Within r2SCAN, YAgSb₂ (P4/nmm, #129) is found to have a modulus of rigidity of 32.5 GPa, a Young's modulus of 84.4 GPa, a Poisson's ratio of 0.30, a volumetric mass density of 7.43 g/cm3, a hydrostatic bulk modulus of 68.2 GPa and a universal anisotropy of 0.42.
Within r²SCAN+U, FeMoO₄Cl (P4/nmm, #129) is found to have a modulus of rigidity of 16.6 GPa, a Young's modulus of 43.1 GPa, a Poisson's ratio of 0.30, a volumetric mass density of 3.51 g/cm3, a hydrostatic bulk modulus of 19.5 GPa and a universal anisotropy of 6.6.
C₂₄H₁₆Cl₄Cu₂FeN₈ (P1̄, #2) was studied in r²SCAN+rVV10, where its modulus of rigidity equals 7.3 GPa, its Young's modulus equals 19.4 GPa, its Poisson's ratio equals 0.33, its volumetric mass density equals 1.98 g/cm3, its hydrostatic bulk modulus equals 16.9 GPa and its universal anisotropy equals 2.8.
Within r2SCAN, MgInAlO₄ (P4₁22, #91) is found to have a modulus of rigidity of 75.5 GPa, a Young's modulus of 199 GPa, a Poisson's ratio of 0.32, a volumetric mass density of 5.05 g/cm3, a hydrostatic bulk modulus of 182 GPa and a universal anisotropy of 1.7.
Within r²SCAN+rVV10, EuSnP (P4/nmm, #129) is found to have a modulus of rigidity of 35.8 GPa, a Young's modulus of 88.0 GPa, a Poisson's ratio of 0.23, a volumetric mass density of 6.42 g/cm3, a hydrostatic bulk modulus of 53.6 GPa and a universal anisotropy of 1.4.
BaIn7 (P4/mmm) was studied in r2SCAN, where its modulus of rigidity equals 13.6 GPa, its Young's modulus equals 36.6 GPa, its Poisson's ratio equals 0.35, its volumetric mass density equals 6.56 g/cm3, its hydrostatic bulk modulus equals 40.3 GPa and its universal anisotropy equals 3.4.
Within r2SCAN, Mg₃Sc₄S₈ (C2/m, #12) is found to have a modulus of rigidity of 54.7 GPa, a Young's modulus of 134 GPa, a Poisson's ratio of 0.22, a volumetric mass density of 3.00 g/cm3, a hydrostatic bulk modulus of 80.4 GPa and a universal anisotropy of 0.15.
Within r2SCAN, PdAgAl₂ (P4/mmm, #123) is found to have a modulus of rigidity of 47.2 GPa, a Young's modulus of 127 GPa, a Poisson's ratio of 0.35, a volumetric mass density of 7.38 g/cm3, a hydrostatic bulk modulus of 137 GPa and a universal anisotropy of 2.7.
Within r2SCAN, V₄MnIr₅ (P4/mmm, #123) is found to have a modulus of rigidity of 123 GPa, a Young's modulus of 320 GPa, a Poisson's ratio of 0.30, a volumetric mass density of 14.8 g/cm3, a hydrostatic bulk modulus of 265 GPa and a universal anisotropy of 0.57.
Within r²SCAN+rVV10, Cs₄CuAgAs₂ (C2/m, #12) is found to have a modulus of rigidity of 6.7 GPa, a Young's modulus of 18.1 GPa, a Poisson's ratio of 0.35, a volumetric mass density of 5.11 g/cm3, a hydrostatic bulk modulus of 20.3 GPa and a universal anisotropy of 6.8.
Ca4ZrPd5 (P4/mmm) was studied in r2SCAN, where its modulus of rigidity equals 27.9 GPa, its Young's modulus equals 73.8 GPa, its Poisson's ratio equals 0.33, its volumetric mass density equals 6.18 g/cm3, its hydrostatic bulk modulus equals 70.5 GPa and its universal anisotropy equals 0.19.
La₅Ge₃N (I4/mcm, #140) was studied in r2SCAN, where its modulus of rigidity equals 34.4 GPa, its Young's modulus equals 82.4 GPa, its Poisson's ratio equals 0.20, its volumetric mass density equals 6.17 g/cm3, its hydrostatic bulk modulus equals 45.0 GPa and its universal anisotropy equals 0.38.
C₉H₁₅ClN₂O₃ (P2₁, #4) was studied in r²SCAN+rVV10, where its modulus of rigidity equals 4.6 GPa, its Young's modulus equals 12.5 GPa, its Poisson's ratio equals 0.37, its volumetric mass density equals 1.40 g/cm3, its hydrostatic bulk modulus equals 14.8 GPa and its universal anisotropy equals 3.8.
NbWB₃ (Cmcm, #63) was studied in r2SCAN, where its modulus of rigidity equals 220 GPa, its Young's modulus equals 537 GPa, its Poisson's ratio equals 0.22, its volumetric mass density equals 10.6 g/cm3, its hydrostatic bulk modulus equals 323 GPa and its universal anisotropy equals 0.16.
Within r2SCAN, MgTaN₂ (I4₁/amd, #141) is found to have a modulus of rigidity of 192 GPa, a Young's modulus of 464 GPa, a Poisson's ratio of 0.21, a volumetric mass density of 9.53 g/cm3, a hydrostatic bulk modulus of 261 GPa and a universal anisotropy of 0.15.
Within r2SCAN, SrZn₃Al (I4mm, #107) is found to have a modulus of rigidity of 27.5 GPa, a Young's modulus of 70.9 GPa, a Poisson's ratio of 0.29, a volumetric mass density of 5.02 g/cm3, a hydrostatic bulk modulus of 55.8 GPa and a universal anisotropy of 0.51.
Within r2SCAN, K₂SnCl₂F₄ (I4/mmm, #139) is found to have a modulus of rigidity of 5.2 GPa, a Young's modulus of 14.2 GPa, a Poisson's ratio of 0.38, a volumetric mass density of 2.73 g/cm3, a hydrostatic bulk modulus of 18.8 GPa and a universal anisotropy of 1.3.
MnFe₃Sn₂(PO₄)₆ (R3, #146) was studied in r²SCAN+U, where its modulus of rigidity equals 50.9 GPa, its Young's modulus equals 136 GPa, its Poisson's ratio equals 0.33, its volumetric mass density equals 3.86 g/cm3, its hydrostatic bulk modulus equals 132 GPa and its universal anisotropy equals 0.22.
Within r2SCAN, MnRuRhAl (F4̄3m, #216) is found to have a modulus of rigidity of 123 GPa, a Young's modulus of 308 GPa, a Poisson's ratio of 0.25, a volumetric mass density of 8.87 g/cm3, a hydrostatic bulk modulus of 208 GPa and a universal anisotropy of 0.20.
LaZn13 (Fm-3c) was studied in r2SCAN, where its modulus of rigidity equals 49.3 GPa, its Young's modulus equals 126 GPa, its Poisson's ratio equals 0.28, its volumetric mass density equals 7.51 g/cm3, its hydrostatic bulk modulus equals 93.6 GPa and its universal anisotropy equals 0.04.
AgSeS₂O₈ (C2/m, #12) was studied in r²SCAN+rVV10, where its modulus of rigidity equals 15.3 GPa, its Young's modulus equals 39.9 GPa, its Poisson's ratio equals 0.30, its volumetric mass density equals 3.90 g/cm3, its hydrostatic bulk modulus equals 25.5 GPa and its universal anisotropy equals 4.8.
Within r2SCAN, TiRhIrGa (I-4m2) is found to have a modulus of rigidity of 108 GPa, a Young's modulus of 281 GPa, a Poisson's ratio of 0.30, a volumetric mass density of 12.1 g/cm3, a hydrostatic bulk modulus of 235 GPa and a universal anisotropy of 0.35.
Measurements on OsSbS (P21/c) find a density of 10.35 g/cm³ (arsenopyrite type, 298 K, X-ray density). OsSbS (P21/c) was studied in r2SCAN, where its modulus of rigidity equals 108 GPa, its Young's modulus equals 265 GPa, its Poisson's ratio equals 0.22, its volumetric mass density equals 10.2 g/cm3, its hydrostatic bulk modulus equals 159 GPa and its universal anisotropy equals 0.30.
Within r2SCAN, CaRh₅P₂ (Immm, #71) is found to have a modulus of rigidity of 62.8 GPa, a Young's modulus of 169 GPa, a Poisson's ratio of 0.34, a volumetric mass density of 8.36 g/cm3, a hydrostatic bulk modulus of 177 GPa and a universal anisotropy of 2.3.